Calculated properties

1. Sn2CdPbSe4 (P2/m), +0.75% uniaxial deformation along [100]: r2SCAN+SOC energy relative to the unstrained structure 0.252 meV atom⁻¹, stress along the uniaxial loading direction (positive for tension) 0.400 GPa
2. In3MgBa (I-4m2), (001) biaxial strain, ε = +0.5%: SevenNet-0 (machine-learned potential) energy relative to the unstrained structure 0.175 meV atom⁻¹, mean biaxial stress (tension positive) 0.182 GPa
3. HfGeSe4 (I41/a), +1.2% uniaxial strain along [100]: SevenNet-0 (machine-learned potential) energy relative to the unstrained structure 0.635 meV atom⁻¹, stress along the uniaxial loading direction (positive for tension) 0.749 GPa
4. Cd3Mg2Te5 (I-4m2), +2.4% uniaxial deformation along [100]: r2SCAN+D4 energy relative to the unstrained structure 2.299 meV atom⁻¹, stress along the uniaxial loading direction (positive for tension) 0.893 GPa
5. Hf2PtSe3Te3 (Cm), -2% uniaxial strain along [010]: rVV10 energy relative to the unstrained structure 3.074 meV atom⁻¹, stress along the uniaxial loading direction (positive for tension) -1.796 GPa
6. Pb3Mg2S5 (R-3m), +2% [1-100] uniaxial strain, lateral dimensions fixed: r2SCAN energy relative to the unstrained structure 2.694 meV atom⁻¹, stress along the uniaxial loading direction (positive for tension) 1.832 GPa
7. zirconium orthogermanate (ZrGeO4) (I41/amd), (001) biaxial strain, ε = +0.5%: PBEsol energy relative to the unstrained structure 0.615 meV atom⁻¹, mean biaxial stress (tension positive) 1.663 GPa
8. rhombohedral tungsten(IV) sulfide, +4.5% biaxial (0001) strain at constant perpendicular cell length: LDA energy relative to the unstrained structure 63.08 meV atom⁻¹, mean biaxial stress (tension positive) 12.22 GPa
9. Rb4SSe (P4/mmm), (001) biaxial strain, ε = +1%: PBEsol energy relative to the unstrained structure 0.715 meV atom⁻¹, mean biaxial stress (tension positive) 0.314 GPa
10. SnC (P42/mnm), +0.5% uniaxial strain along [001]: MACE-MPA-0 (machine-learned potential) energy relative to the unstrained structure 0.190 meV atom⁻¹, stress along the uniaxial loading direction (positive for tension) 0.706 GPa
11. CdGeN2 (I-42d), -0.8% biaxial strain in the (001) plane: r2SCAN energy relative to the unstrained structure 0.937 meV atom⁻¹, mean biaxial stress (tension positive) -1.363 GPa
12. CaSn2S3 (I4/mmm), +0.5% uniaxial strain along [100]: vdW-DF3-opt2 energy relative to the unstrained structure 0.116 meV atom⁻¹, stress along the uniaxial loading direction (positive for tension) 0.372 GPa
13. Zn2PdBa (R-3m), (0001) biaxial strain, ε = +1.2%: PET-OMAD-S (machine-learned potential) energy relative to the unstrained structure 3.330 meV atom⁻¹, mean biaxial stress (tension positive) 1.855 GPa
14. Ca3As2P (P-62m), +1.5% uniaxial strain along [0001]: r2SCAN energy relative to the unstrained structure 1.726 meV atom⁻¹, stress along the uniaxial loading direction (positive for tension) 1.440 GPa
15. BAl4As4Sb (I-4m2), +4.5% shear strain between [100] and [001]: vdW-DF2 energy relative to the unstrained structure 6.665 meV atom⁻¹, shear stress component 1.972 GPa
16. MgCdZnO3 (P3m1), -1.5% biaxial strain in the (0001) plane: PBEsol+U energy relative to the unstrained structure 4.395 meV atom⁻¹, mean biaxial stress (tension positive) -2.869 GPa
17. gamma′-Co3Ti, (001) biaxial strain, ε = +0.75%: MACE-MPA-0 (machine-learned potential) energy relative to the unstrained structure 0.541 meV atom⁻¹, mean biaxial stress (tension positive) 0.941 GPa
18. Al3GaN2P2 (Pm), +3% uniaxial deformation along [001]: PBEsol energy relative to the unstrained structure 6.660 meV atom⁻¹, stress along the uniaxial loading direction (positive for tension) 4.918 GPa
19. wurtzite aluminium nitride, [0001], [1-100] shear strain component = +1.5%: MEAM (force field) energy relative to the unstrained structure 0.506 meV atom⁻¹, shear stress component 1.034 GPa
20. CaC2N2Se2 (C2/c), +3.6% uniaxial deformation along [010]: r2SCAN+D3(BJ) energy relative to the unstrained structure 2.791 meV atom⁻¹, stress along the uniaxial loading direction (positive for tension) 1.336 GPa
21. zinc indium selenide (ZnIn2Se4) (P-42m), (001) biaxial strain, ε = +2%: LDA energy relative to the unstrained structure 3.225 meV atom⁻¹, mean biaxial stress (tension positive) 0.980 GPa
22. open-framework elemental silicon (Si24) (Cmcm), [010], [001] shear strain component = +3.38%: LDA energy relative to the unstrained structure 2.555 meV atom⁻¹, shear stress component 1.141 GPa
23. ThK2Br6 (P-31m), +1% uniaxial deformation along [11-20]: r2SCAN+rVV10+SOC energy relative to the unstrained structure 0.155 meV atom⁻¹, stress along the uniaxial loading direction (positive for tension) 0.130 GPa
24. Cu8Ag (I4/mmm), (001) biaxial strain, ε = +2.4%: HSEsol (remark: doubtful) energy relative to the unstrained structure 3.260 meV atom⁻¹